Relaxed structures from a DFT study of Sc on Nb's site at the 1/2⟨111⟩ screw dislocation in Nb (Im-3m)

They can include metastable forms and reference structures, such as a clean host or a free molecule. Learned potentials proposed many of the starting structures, and made any amorphous part.

The defect in the dipole's cell (Nb404Sc), relaxed in PBEsol with the first 222 atoms held:
405
Lattice="20.0833 -20.8592 1.4861 20.0833 20.8592 -1.4861 0 0 8.5031" pbc="T T T"
Nb 20.99 17.399 -1.175
Nb 11.526 10.426 -0.655
Nb 15.645 8.146 -0.403
Nb 15.648 12.7 -0.422
Nb 19.699 5.807 -0.261
Nb 19.711 10.424 -0.332
Nb 19.703 15.042 -0.294
Nb 15.62 3.591 -0.241
Nb 19.57 1.177 -0.067
Nb 6.013 5.881 -0.106
Nb 19.572 19.676 -0.13
Nb 15.473 -1.025 0.122
Nb 10.142 3.651 0.221
Nb 10.147 8.156 0.206
Nb 27.484 -3.616 0.392
Nb 4.822 -1.022 0.353
Nb 14.277 5.873 0.534
Nb 14.278 10.423 0.451
Nb 18.362 8.129 0.621
Nb 18.365 12.718 0.604
Nb 22.359 15.099 0.624
Nb 8.775 1.329 0.714
Nb 4.669 3.598 0.686
Nb 18.322 17.317 0.713
Nb 31.622 -5.887 0.841
Nb 18.316 3.533 0.764
Nb 22.243 1.089 0.862
Nb 14.212 1.311 0.86
Nb 18.139 -1.093 1.017
Nb 8.76 5.883 1.038
Nb 22.065 -3.538 1.114
Nb 35.714 -3.602 1.193
Nb 3.562 -3.392 1.203
Nb 7.447 -1.036 1.178
Nb 22.019 -8.134 1.258
Nb 26.105 -5.878 1.344
Nb 12.903 8.155 1.34
Nb 12.908 12.694 1.323
Nb 26.103 -10.428 1.428
Nb 3.401 1.272 1.47
Nb 12.898 3.611 1.486
Nb 17.011 10.423 1.508
Nb 17.003 5.857 1.586
Nb 21.047 12.747 1.558
Nb 17.01 14.989 1.551
Nb 30.235 -8.16 1.673
Nb 30.24 -3.655 1.658
Nb 10.145 -1.034 1.655
Nb 20.987 3.453 1.705
Nb 20.99 17.399 1.659
Nb 16.892 1.268 1.823
Nb 7.389 3.617 1.793
Nb 20.811 -1.182 1.946
Nb 20.809 -19.681 2.008
Nb 34.369 -5.885 1.985
Nb 20.682 -5.812 2.14
Nb 24.762 -3.595 2.12
Nb 12.847 -1.041 2.131
Nb 11.53 5.879 2.225
Nb 11.526 10.426 2.18
Nb 24.733 -12.705 2.3
Nb 24.736 -8.151 2.282
Nb 2.158 -1.094 2.29
Nb 6.077 1.315 2.434
Nb 15.645 8.146 2.431
Nb 15.648 12.7 2.413
Nb 28.855 -10.43 2.534
Nb 28.852 -5.884 2.488
Nb 19.711 10.424 2.502
Nb 19.703 15.042 2.541
Nb 11.511 1.324 2.578
Nb 15.62 3.591 2.593
Nb 19.699 5.807 2.573
Nb 6.013 5.881 2.729
Nb 19.572 19.676 2.705
Nb 19.57 1.177 2.767
Nb 32.993 -3.622 2.92
Nb 23.49 -1.273 2.89
Nb 19.394 -3.457 3.008
Nb 15.473 -1.025 2.956
Nb 10.147 8.156 3.04
Nb 23.378 -5.862 3.127
Nb 10.142 3.651 3.055
Nb 23.371 -14.994 3.162
Nb 23.37 -10.428 3.205
Nb 27.484 -3.616 3.227
Nb 4.822 -1.022 3.187
Nb 14.278 10.423 3.285
Nb 27.473 -12.699 3.39
Nb 27.478 -8.159 3.373
Nb 14.277 5.873 3.369
Nb 18.365 12.718 3.439
Nb 8.775 1.329 3.548
Nb 4.669 3.598 3.52
Nb 18.362 8.129 3.456
Nb 22.359 15.099 3.459
Nb 18.322 17.317 3.547
Nb 18.316 3.533 3.599
Nb 31.622 -5.887 3.676
Nb 22.243 1.089 3.696
Nb 14.212 1.311 3.694
Nb 22.065 -3.538 3.949
Nb 18.139 -1.093 3.851
Nb 8.76 5.883 3.872
Nb 22.059 -17.322 4
Nb 35.714 -3.602 4.027
Nb 3.562 -3.392 4.038
Nb 7.447 -1.036 4.012
Nb 22.019 -8.134 4.092
Nb 26.105 -5.878 4.179
Nb 12.903 8.155 4.175
Nb 12.908 12.694 4.157
Nb 26.103 -10.428 4.262
Nb 3.401 1.272 4.305
Nb 12.898 3.611 4.321
Nb 17.011 10.423 4.342
Nb 17.003 5.857 4.421
Nb 21.047 12.747 4.392
Nb 17.01 14.989 4.386
Nb 30.235 -8.16 4.508
Nb 30.24 -3.655 4.492
Nb 10.145 -1.034 4.489
Nb 20.987 3.453 4.539
Nb 20.99 17.399 4.494
Nb 7.389 3.617 4.627
Nb 16.892 1.268 4.657
Nb 20.809 -19.681 4.843
Nb 34.369 -5.885 4.819
Nb 20.811 -1.182 4.78
Nb 20.682 -5.812 4.975
Nb 24.762 -3.596 4.954
Nb 12.847 -1.041 4.966
Nb 11.526 10.426 5.014
Nb 24.733 -12.705 5.135
Nb 24.736 -8.151 5.116
Nb 2.158 -1.094 5.124
Nb 11.53 5.879 5.059
Nb 15.648 12.7 5.247
Nb 28.852 -5.884 5.322
Nb 6.077 1.315 5.268
Nb 15.645 8.146 5.265
Nb 19.711 10.424 5.336
Nb 28.855 -10.43 5.368
Nb 11.511 1.324 5.412
Nb 15.62 3.591 5.428
Nb 19.699 5.807 5.407
Nb 19.703 15.042 5.375
Nb 19.572 19.676 5.539
Nb 19.57 1.177 5.602
Nb 6.013 5.881 5.563
Nb 23.49 -1.273 5.725
Nb 32.993 -3.622 5.755
Nb 19.394 -3.457 5.843
Nb 15.473 -1.025 5.79
Nb 10.142 3.651 5.89
Nb 10.147 8.156 5.874
Nb 23.371 -14.994 5.996
Nb 23.37 -10.427 6.039
Nb 23.378 -5.862 5.961
Nb 4.822 -1.022 6.022
Nb 27.484 -3.616 6.061
Nb 14.278 10.423 6.12
Nb 27.473 -12.699 6.225
Nb 27.478 -8.159 6.207
Nb 14.277 5.873 6.203
Nb 18.362 8.129 6.29
Nb 18.365 12.718 6.273
Nb 22.359 15.099 6.293
Nb 8.775 1.329 6.382
Nb 18.316 3.533 6.433
Nb 4.669 3.598 6.355
Nb 18.322 17.317 6.382
Nb 31.622 -5.887 6.51
Nb 22.243 1.089 6.53
Nb 14.212 1.311 6.529
Nb 18.139 -1.093 6.686
Nb 8.76 5.883 6.706
Nb 22.059 -17.322 6.834
Nb 22.065 -3.538 6.783
Nb 7.447 -1.036 6.847
Nb 22.019 -8.134 6.926
Nb 35.714 -3.602 6.861
Nb 3.562 -3.392 6.872
Nb 26.105 -5.878 7.013
Nb 12.903 8.155 7.009
Nb 12.908 12.694 6.991
Nb 26.103 -10.428 7.097
Nb 3.401 1.272 7.139
Nb 12.898 3.611 7.155
Nb 17.011 10.423 7.177
Nb 21.047 12.747 7.226
Nb 17.01 14.989 7.22
Nb 30.235 -8.16 7.342
Nb 30.24 -3.655 7.327
Nb 10.145 -1.034 7.324
Nb 17.003 5.857 7.255
Nb 20.987 3.453 7.373
Nb 16.892 1.268 7.491
Nb 7.389 3.617 7.461
Nb 20.811 -1.182 7.614
Nb 20.809 -19.681 7.677
Nb 34.369 -5.885 7.653
Nb 20.682 -5.812 7.809
Nb 24.762 -3.595 7.789
Nb 12.847 -1.041 7.8
Nb 11.53 5.879 7.894
Nb 24.733 -12.705 7.969
Nb 24.736 -8.151 7.951
Nb 2.158 -1.094 7.958
Nb 6.077 1.315 8.103
Nb 28.855 -10.43 8.202
Nb 28.852 -5.884 8.157
Nb 11.511 1.324 8.247
Nb 32.993 -3.622 8.589
Nb 23.49 -1.273 8.559
Nb 19.394 -3.457 8.677
Nb 23.371 -14.994 8.831
Nb 23.378 -5.862 8.795
Nb 23.37 -10.427 8.874
Nb 27.478 -8.159 9.042
Nb 27.473 -12.699 9.059
Nb 22.059 -17.322 9.669
Nb 27.603 10.435 -0.591
Nb 23.68 8.08 -0.371
Nb 23.686 12.776 -0.394
Nb 23.642 3.383 -0.24
Nb 34.175 3.365 -0.151
Nb 30.242 1.027 0.217
Nb 30.2 5.698 0.225
Nb 36.98 -1.278 0.409
Nb 26.298 8.071 0.445
Nb 26.303 12.787 0.425
Nb 11.457 -8.08 0.644
Nb 11.462 -3.382 0.558
Nb 26.288 3.362 0.583
Nb 22.368 10.426 0.588
Nb 32.935 1.026 0.701
Nb 36.826 3.38 0.676
Nb 22.354 5.752 0.656
Nb 7.535 -5.722 0.915
Nb 26.169 -1.316 1.018
Nb 32.845 5.731 0.953
Nb 18.03 -15.113 1.249
Nb 18.025 -5.754 1.226
Nb 31.606 -1.336 1.162
Nb 28.915 8.081 1.23
Nb 22.016 -12.723 1.276
Nb 18.016 -10.422 1.289
Nb 14.089 -3.37 1.294
Nb 28.914 3.37 1.326
Nb 14.071 -8.075 1.438
Nb 24.992 10.431 1.442
Nb 14.164 -12.789 1.468
Nb 35.558 1.018 1.526
Nb 24.985 5.716 1.507
Nb 24.993 15.134 1.475
Nb 21.042 8.102 1.575
Nb 10.116 -10.393 1.699
Nb 10.15 -5.736 1.668
Nb 24.909 1.019 1.756
Nb 31.551 3.379 1.941
Nb 6.207 -3.369 2.03
Nb 16.736 -3.39 2.12
Nb 28.871 -1.329 2.135
Nb 31.537 8.078 2.056
Nb 20.68 -15.048 2.171
Nb 20.672 -10.429 2.21
Nb 27.61 10.427 2.239
Nb 16.707 -12.777 2.279
Nb 16.698 -8.077 2.259
Nb 34.304 -1.322 2.279
Nb 27.614 5.723 2.29
Nb 12.761 -5.722 2.421
Nb 38.224 1.087 2.425
Nb 23.686 12.775 2.441
Nb 12.765 -10.443 2.463
Nb 23.687 8.08 2.458
Nb 27.535 1.034 2.58
Nb 23.641 3.384 2.595
Nb 8.834 -8.073 2.712
Nb 34.174 3.363 2.68
Nb 8.831 -3.383 2.767
Nb 30.228 5.73 3.05
Nb 19.393 -17.406 3.055
Nb 19.339 -8.105 3.141
Nb 30.24 1.029 3.055
Nb 15.393 -15.146 3.238
Nb 19.332 -12.752 3.151
Nb 15.388 -5.727 3.212
Nb 36.98 -1.277 3.243
Nb 15.384 -10.422 3.275
Nb 26.301 8.071 3.275
Nb 26.309 12.785 3.262
Nb 11.461 -3.384 3.393
Nb 26.293 3.365 3.419
Nb 22.371 10.424 3.423
Nb 11.457 -8.084 3.473
Nb 32.934 1.032 3.534
Nb 36.821 3.386 3.509
Nb 22.356 5.755 3.492
Nb 7.536 -5.725 3.751
Nb 32.851 5.716 3.787
Nb 26.17 -1.317 3.852
Nb 31.607 -1.335 3.997
Nb 18.026 -15.11 4.091
Nb 22.019 -12.723 4.109
Nb 18.012 -10.425 4.13
Nb 18.025 -5.755 4.061
Nb 14.089 -3.371 4.128
Nb 28.919 8.081 4.071
Nb 28.922 3.378 4.155
Nb 14.077 -12.789 4.284
Nb 14.071 -8.073 4.27
Nb 24.99 5.715 4.335
Nb 24.999 10.432 4.27
Nb 24.991 15.135 4.308
Nb 35.559 1.017 4.361
Nb 21.04 8.102 4.407
Nb 10.145 -10.427 4.523
Nb 10.149 -5.738 4.506
Nb 24.908 1.018 4.59
Nb 31.55 3.38 4.782
Nb 31.547 8.079 4.788
Nb 6.207 -3.369 4.864
Nb 20.68 -15.046 5.003
Nb 20.672 -10.43 5.043
Nb 16.737 -3.39 4.954
Nb 28.871 -1.331 4.968
Nb 16.698 -12.777 5.109
Nb 16.694 -8.083 5.092
Nb 34.304 -1.321 5.113
Nb 27.616 5.713 5.126
Nb 27.614 10.436 5.076
Nb 12.771 -10.427 5.298
Nb 12.759 -5.726 5.253
Nb 38.223 1.087 5.258
Nb 23.692 8.08 5.295
Nb 23.688 12.774 5.274
Nb 27.537 1.036 5.414
Nb 23.643 3.385 5.428
Nb 8.842 -8.081 5.542
Nb 34.182 3.356 5.51
Nb 8.832 -3.383 5.602
Nb 19.395 -17.407 5.888
Nb 30.24 1.024 5.885
Nb 30.232 5.745 5.886
Nb 19.335 -12.753 5.988
Nb 19.341 -8.105 5.974
Nb 15.388 -5.725 6.046
Nb 15.397 -15.137 6.076
Nb 15.387 -10.432 6.113
Nb 36.98 -1.277 6.077
Nb 26.295 8.071 6.106
Nb 26.305 12.791 6.096
Nb 11.462 -3.383 6.226
Nb 11.456 -8.084 6.317
Nb 26.29 3.36 6.254
Nb 36.826 3.383 6.346
Nb 22.356 5.752 6.323
Nb 22.37 10.425 6.255
Nb 32.932 1.027 6.37
Nb 7.536 -5.726 6.585
Nb 32.874 5.679 6.611
Nb 26.169 -1.317 6.687
Nb 31.606 -1.337 6.831
Nb 18.031 -15.109 6.92
Nb 22.019 -12.723 6.942
Nb 18.023 -5.756 6.894
Nb 28.834 8.083 6.892
Nb 18.018 -10.425 6.958
Nb 14.088 -3.371 6.962
Nb 28.921 3.379 6.987
Nb 14.078 -12.789 7.127
Nb 14.079 -8.065 7.099
Nb 24.994 10.434 7.111
Nb 24.991 15.136 7.143
Nb 35.559 1.013 7.196
Nb 24.985 5.713 7.176
Nb 21.045 8.103 7.24
Nb 10.148 -5.733 7.338
Nb 10.15 -10.442 7.359
Nb 24.908 1.017 7.425
Nb 31.55 3.374 7.613
Nb 6.207 -3.369 7.698
Sc 31.544 8.081 7.671
Nb 20.682 -15.048 7.839
Nb 16.737 -3.391 7.787
Nb 28.871 -1.33 7.803
Nb 16.701 -12.778 7.939
Nb 20.674 -10.429 7.878
Nb 16.699 -8.081 7.93
Nb 34.305 -1.323 7.948
Nb 27.608 5.716 7.964
Nb 12.798 -10.388 8.121
Nb 12.759 -5.724 8.091
Nb 38.224 1.085 8.093
Nb 27.535 1.032 8.249
Nb 8.842 -8.083 8.375
Nb 8.831 -3.382 8.436
Nb 19.396 -17.408 8.722
Nb 19.343 -12.753 8.816
Nb 19.341 -8.104 8.809
Nb 15.402 -15.144 8.906
Nb 15.393 -10.425 8.943
Nb 15.39 -5.722 8.882

The defect in the dipole's cell (Nb404Sc), relaxed in PBEsol with the first 222 atoms held:
405
Lattice="20.0833 -20.8592 1.4861 20.0833 20.8592 -1.4861 0 0 8.5031" pbc="T T T"
Nb 20.99 17.399 -1.175
Nb 11.526 10.426 -0.655
Nb 15.645 8.146 -0.403
Nb 15.648 12.7 -0.422
Nb 23.69 12.772 -0.394
Nb 19.711 10.424 -0.332
Nb 19.703 15.042 -0.294
Nb 15.62 3.591 -0.241
Nb 6.013 5.881 -0.106
Nb 19.572 19.676 -0.13
Nb 15.473 -1.025 0.122
Nb 10.142 3.651 0.221
Nb 10.147 8.156 0.206
Nb 4.822 -1.022 0.353
Nb 26.31 12.783 0.428
Nb 14.277 5.873 0.534
Nb 14.278 10.423 0.451
Nb 11.457 -8.085 0.644
Nb 11.462 -3.385 0.558
Nb 18.362 8.129 0.621
Nb 18.365 12.718 0.604
Nb 22.359 15.099 0.624
Nb 8.775 1.329 0.714
Nb 4.669 3.598 0.686
Nb 18.322 17.317 0.713
Nb 7.535 -5.726 0.917
Nb 14.212 1.311 0.86
Nb 8.76 5.883 1.038
Nb 18.024 -5.757 1.225
Nb 3.562 -3.392 1.203
Nb 7.447 -1.036 1.178
Nb 18.022 -15.104 1.255
Nb 22.016 -12.722 1.275
Nb 18.009 -10.43 1.293
Nb 14.088 -3.372 1.294
Nb 12.903 8.155 1.34
Nb 26.103 -10.428 1.428
Nb 14.072 -8.076 1.438
Nb 3.401 1.272 1.47
Nb 12.898 3.611 1.486
Nb 17.011 10.423 1.508
Nb 24.991 15.132 1.475
Nb 17.003 5.857 1.586
Nb 21.047 12.747 1.558
Nb 17.01 14.989 1.551
Nb 10.148 -5.739 1.67
Nb 10.145 -1.034 1.655
Nb 20.99 17.399 1.659
Nb 7.389 3.617 1.793
Nb 20.809 -19.681 2.008
Nb 6.207 -3.37 2.03
Nb 16.736 -3.391 2.119
Nb 12.847 -1.041 2.131
Nb 20.678 -15.047 2.173
Nb 20.67 -10.429 2.211
Nb 11.53 5.879 2.225
Nb 11.526 10.426 2.18
Nb 16.691 -12.777 2.273
Nb 24.733 -12.705 2.3
Nb 16.692 -8.084 2.259
Nb 2.158 -1.094 2.29
Nb 12.761 -5.727 2.421
Nb 6.077 1.315 2.434
Nb 15.645 8.146 2.431
Nb 15.648 12.7 2.413
Nb 23.69 12.772 2.44
Nb 28.855 -10.43 2.534
Nb 19.711 10.424 2.502
Nb 19.703 15.042 2.541
Nb 11.511 1.324 2.578
Nb 15.62 3.591 2.593
Nb 8.84 -8.084 2.707
Nb 6.013 5.881 2.729
Nb 19.572 19.676 2.705
Nb 8.831 -3.384 2.768
Nb 15.473 -1.025 2.956
Nb 10.147 8.156 3.04
Nb 19.392 -17.403 3.054
Nb 19.336 -8.107 3.14
Nb 10.142 3.651 3.055
Nb 23.371 -14.994 3.162
Nb 19.334 -12.752 3.156
Nb 23.37 -10.428 3.205
Nb 15.388 -5.726 3.211
Nb 4.822 -1.022 3.187
Nb 15.38 -10.431 3.275
Nb 14.278 10.423 3.285
Nb 26.31 12.783 3.262
Nb 27.473 -12.699 3.39
Nb 11.462 -3.385 3.392
Nb 14.277 5.873 3.369
Nb 18.365 12.718 3.439
Nb 11.457 -8.085 3.478
Nb 8.775 1.329 3.548
Nb 4.669 3.598 3.52
Nb 18.362 8.129 3.456
Nb 22.359 15.099 3.459
Nb 18.322 17.317 3.547
Nb 14.212 1.311 3.694
Nb 7.535 -5.726 3.752
Nb 8.76 5.883 3.872
Nb 22.059 -17.322 4
Nb 3.562 -3.392 4.038
Nb 7.447 -1.036 4.012
Nb 18.022 -15.104 4.089
Nb 22.016 -12.722 4.109
Nb 18.009 -10.43 4.128
Nb 18.024 -5.757 4.059
Nb 14.088 -3.372 4.128
Nb 12.903 8.155 4.175
Nb 26.103 -10.428 4.262
Nb 14.072 -8.076 4.272
Nb 3.401 1.272 4.305
Nb 12.898 3.611 4.321
Nb 17.011 10.423 4.342
Nb 24.991 15.132 4.309
Nb 17.003 5.857 4.421
Nb 21.047 12.747 4.392
Nb 17.01 14.989 4.386
Nb 10.148 -5.739 4.504
Nb 10.145 -1.034 4.489
Nb 20.99 17.399 4.494
Nb 7.389 3.617 4.627
Nb 20.809 -19.681 4.843
Nb 6.207 -3.37 4.864
Nb 20.678 -15.047 5.007
Nb 20.67 -10.429 5.046
Nb 16.736 -3.391 4.953
Nb 12.847 -1.041 4.966
Nb 11.526 10.426 5.014
Nb 16.691 -12.777 5.107
Nb 24.733 -12.705 5.135
Nb 16.692 -8.084 5.093
Nb 2.158 -1.094 5.124
Nb 11.53 5.879 5.059
Nb 15.648 12.7 5.247
Nb 12.761 -5.727 5.255
Nb 6.077 1.315 5.268
Nb 15.645 8.146 5.265
Nb 19.711 10.424 5.336
Nb 23.69 12.772 5.275
Nb 28.855 -10.43 5.368
Nb 11.511 1.324 5.412
Nb 15.62 3.591 5.428
Nb 19.703 15.042 5.375
Nb 8.84 -8.084 5.541
Nb 19.572 19.676 5.539
Nb 8.831 -3.384 5.602
Nb 6.013 5.881 5.563
Nb 15.473 -1.025 5.79
Nb 19.392 -17.404 5.888
Nb 10.142 3.651 5.89
Nb 10.147 8.156 5.874
Nb 23.371 -14.994 5.996
Nb 19.334 -12.752 5.99
Nb 23.37 -10.427 6.039
Nb 19.336 -8.107 5.975
Nb 15.388 -5.726 6.045
Nb 4.822 -1.022 6.022
Nb 15.38 -10.431 6.11
Nb 14.278 10.423 6.12
Nb 26.31 12.783 6.096
Nb 27.473 -12.699 6.225
Nb 11.462 -3.385 6.226
Nb 14.277 5.873 6.203
Nb 11.457 -8.085 6.313
Nb 18.362 8.129 6.29
Nb 18.365 12.718 6.273
Nb 22.359 15.099 6.293
Nb 8.775 1.329 6.382
Nb 4.669 3.598 6.355
Nb 18.322 17.317 6.382
Nb 14.212 1.311 6.529
Nb 7.535 -5.726 6.586
Nb 8.76 5.883 6.706
Nb 22.059 -17.322 6.834
Nb 7.447 -1.036 6.847
Nb 18.022 -15.104 6.923
Nb 22.016 -12.722 6.943
Nb 18.024 -5.757 6.894
Nb 3.562 -3.392 6.872
Nb 18.009 -10.43 6.962
Nb 14.088 -3.372 6.962
Nb 12.903 8.155 7.009
Nb 26.103 -10.428 7.097
Nb 14.072 -8.075 7.106
Nb 3.401 1.272 7.139
Nb 24.991 15.132 7.143
Nb 12.898 3.611 7.155
Nb 17.011 10.423 7.177
Nb 21.047 12.747 7.226
Nb 17.01 14.989 7.22
Nb 10.148 -5.739 7.339
Nb 10.145 -1.034 7.324
Nb 17.003 5.857 7.255
Nb 7.389 3.617 7.461
Nb 20.809 -19.681 7.677
Nb 6.207 -3.37 7.699
Nb 20.678 -15.047 7.841
Nb 16.736 -3.391 7.787
Nb 12.847 -1.041 7.8
Nb 16.691 -12.777 7.942
Nb 20.67 -10.429 7.88
Nb 16.692 -8.084 7.927
Nb 11.53 5.879 7.894
Nb 24.733 -12.705 7.969
Nb 2.158 -1.094 7.958
Nb 12.761 -5.727 8.089
Nb 6.077 1.315 8.103
Nb 28.855 -10.43 8.202
Nb 11.511 1.324 8.247
Nb 8.84 -8.084 8.375
Nb 8.831 -3.384 8.437
Nb 19.392 -17.403 8.723
Nb 23.371 -14.994 8.831
Nb 19.334 -12.752 8.824
Nb 19.336 -8.107 8.809
Nb 15.38 -10.431 8.944
Nb 23.37 -10.427 8.874
Nb 15.388 -5.726 8.88
Nb 27.473 -12.699 9.059
Nb 22.059 -17.322 9.669
Nb 27.619 10.431 -0.594
Nb 23.687 8.087 -0.386
Nb 19.694 5.811 -0.262
Nb 23.63 3.398 -0.242
Nb 34.176 3.37 -0.165
Nb 19.562 1.177 -0.062
Nb 30.332 0.999 0.113
Nb 30.222 5.723 0.189
Nb 27.49 -3.621 0.433
Nb 36.985 -1.273 0.405
Nb 26.312 8.079 0.436
Nb 26.246 3.425 0.594
Nb 22.349 5.758 0.649
Nb 22.373 10.427 0.585
Nb 32.943 1.025 0.697
Nb 36.821 3.389 0.671
Nb 18.313 3.533 0.766
Nb 31.623 -5.893 0.858
Nb 22.237 1.088 0.864
Nb 18.135 -1.095 1.019
Nb 32.842 5.717 0.951
Nb 22.059 -3.537 1.119
Nb 26.173 -1.339 1.072
Nb 35.722 -3.607 1.194
Nb 31.634 -1.347 1.175
Nb 28.924 8.084 1.227
Nb 22.021 -8.133 1.259
Nb 28.909 3.352 1.279
Nb 12.908 12.693 1.324
Nb 14.069 -12.789 1.448
Nb 26.107 -5.875 1.354
Nb 25.002 10.428 1.435
Nb 35.561 1.022 1.516
Nb 24.986 5.738 1.504
Nb 21.044 8.106 1.571
Nb 10.151 -10.433 1.679
Nb 30.235 -8.163 1.68
Nb 30.247 -3.652 1.671
Nb 20.978 3.456 1.706
Nb 24.896 1.026 1.75
Nb 16.89 1.268 1.824
Nb 20.804 -1.186 1.949
Nb 31.544 3.378 1.916
Nb 34.37 -5.891 1.989
Nb 31.538 8.071 1.999
Nb 20.684 -5.814 2.143
Nb 24.757 -3.592 2.142
Nb 27.618 10.431 2.241
Nb 24.737 -8.148 2.287
Nb 28.893 -1.372 2.254
Nb 34.316 -1.326 2.28
Nb 27.616 5.724 2.279
Nb 38.226 1.091 2.422
Nb 12.764 -10.434 2.47
Nb 28.854 -5.889 2.505
Nb 23.689 8.082 2.451
Nb 27.505 1.029 2.623
Nb 23.633 3.392 2.59
Nb 19.695 5.81 2.573
Nb 34.173 3.365 2.672
Nb 19.568 1.176 2.768
Nb 33.002 -3.628 2.926
Nb 23.483 -1.271 2.894
Nb 19.39 -3.46 3.01
Nb 30.257 1.025 2.952
Nb 30.224 5.729 3.022
Nb 23.379 -5.858 3.132
Nb 15.389 -15.136 3.234
Nb 36.983 -1.273 3.239
Nb 27.488 -3.616 3.263
Nb 26.312 8.08 3.274
Nb 27.477 -8.161 3.379
Nb 26.281 3.373 3.415
Nb 22.372 10.428 3.419
Nb 32.931 1.022 3.528
Nb 36.82 3.388 3.505
Nb 22.351 5.757 3.487
Nb 18.313 3.533 3.6
Nb 31.621 -5.89 3.691
Nb 22.234 1.088 3.698
Nb 32.841 5.717 3.787
Nb 26.161 -1.319 3.895
Nb 18.137 -1.093 3.855
Nb 35.721 -3.606 4.028
Nb 22.064 -3.536 3.957
Nb 31.617 -1.34 4.004
Nb 22.021 -8.133 4.094
Nb 28.917 3.386 4.111
Nb 28.924 8.078 4.059
Nb 26.105 -5.871 4.188
Nb 12.909 12.691 4.159
Nb 14.069 -12.79 4.281
Nb 35.56 1.021 4.349
Nb 24.992 5.73 4.33
Nb 25.002 10.429 4.27
Nb 21.044 8.106 4.405
Nb 10.151 -10.434 4.513
Nb 30.234 -8.161 4.514
Nb 30.248 -3.648 4.506
Nb 20.982 3.459 4.537
Nb 24.896 1.032 4.589
Nb 16.888 1.268 4.657
Nb 31.549 3.375 4.748
Nb 34.368 -5.889 4.824
Nb 20.804 -1.189 4.779
Nb 31.539 8.076 4.834
Nb 20.684 -5.814 4.977
Nb 24.759 -3.585 4.977
Nb 24.737 -8.148 5.121
Nb 28.883 -1.352 5.09
Nb 34.314 -1.323 5.11
Nb 27.618 5.726 5.12
Nb 27.619 10.431 5.074
Nb 12.765 -10.434 5.303
Nb 28.851 -5.884 5.336
Nb 27.526 1.065 5.347
Nb 38.225 1.09 5.257
Nb 23.69 8.082 5.286
Nb 23.637 3.398 5.426
Nb 19.696 5.811 5.406
Nb 34.178 3.366 5.504
Nb 19.569 1.178 5.604
Nb 23.484 -1.271 5.734
Nb 33.006 -3.627 5.758
Nb 19.389 -3.461 5.843
Nb 30.279 1.025 5.786
Nb 30.231 5.734 5.856
Nb 23.382 -5.855 5.967
Nb 15.391 -15.136 6.067
Nb 27.482 -3.613 6.095
Nb 36.986 -1.274 6.074
Nb 26.31 8.079 6.105
Nb 27.477 -8.159 6.213
Nb 26.284 3.375 6.253
Nb 36.822 3.389 6.34
Nb 22.351 5.762 6.318
Nb 22.373 10.427 6.253
Nb 32.933 1.024 6.362
Nb 18.314 3.533 6.434
Nb 31.621 -5.892 6.524
Nb 22.225 1.088 6.525
Nb 32.845 5.718 6.621
Nb 26.182 -1.295 6.726
Nb 18.138 -1.094 6.688
Nb 22.059 -3.539 6.79
Nb 31.633 -1.351 6.835
Nb 22.02 -8.133 6.928
Nb 35.722 -3.607 6.861
Nb 28.941 3.383 6.937
Nb 28.923 8.082 6.898
Nb 26.106 -5.872 7.024
Nb 12.908 12.692 6.992
Nb 14.069 -12.79 7.115
Nb 25.002 10.43 7.104
Nb 35.564 1.02 7.182
Nb 24.994 5.726 7.165
Nb 21.043 8.106 7.239
Nb 10.151 -10.433 7.348
Nb 30.234 -8.163 7.348
Nb 30.254 -3.661 7.337
Nb 24.828 1.036 7.405
Nb 20.98 3.46 7.375
Nb 16.891 1.267 7.491
Nb 20.803 -1.188 7.619
Nb 31.555 3.376 7.578
Nb 34.37 -5.891 7.658
Nb 31.54 8.075 7.669
Nb 20.683 -5.814 7.812
Nb 24.762 -3.579 7.809
Nb 28.936 -1.408 7.93
Nb 34.319 -1.326 7.944
Nb 24.736 -8.149 7.955
Nb 27.618 5.727 7.952
Nb 12.765 -10.434 8.138
Nb 38.225 1.09 8.092
Nb 28.85 -5.889 8.173
Sc 27.538 1.029 8.235
Nb 33.008 -3.631 8.597
Nb 23.481 -1.272 8.566
Nb 19.39 -3.461 8.678
Nb 23.38 -5.858 8.8
Nb 15.391 -15.135 8.902
Nb 27.477 -8.161 9.047
